Simulation summary

AgCu₅ (Amm2)
functional: PBEsol
ΘD (elastic): 316.4 K

Ti3Pd (Pm-3n), Cu substituting for Pd, 1 in 8
functional: r2SCAN
a-axis length: 5.033 Å
mean distance between the dopant and its 12 nearest neighbours: 2.801 Å
per-atom volume change ΔV/V0: -0.464 %

Sr₂Au₂Al (Fdd2), Oᵢ (q = 0), 30-atom cell
functional: r2SCAN
max. displacement of host atoms: 0.314 Å

MgCdZnSe₃ (P3m1)
functional: LDA
effective mass of electrons: 0.09 mₑ

ScSn₂Ge (Cmcm)
functional: r2SCAN
formation energy: -0.26 eV/atom

Nb₄VIr₅ (P4/mmm)
functional: PET-MAD-S 1.6 (machine-learned potential)
atomic volume: 15.5 Å3/atom

FrRuF₆ (R3̄m), (112̄0) slab, 4.1 Å film
functional: PBEsol
electron affinity (EA): 5.97 eV

Ge₃Si (R3m), Si_Ge (q = 0) (site 3 of 6), 72-atom cell, Ge-rich
functional: PBEsol
remark: doubtful: the cell isn't fully relaxed
E_form: -0.08 eV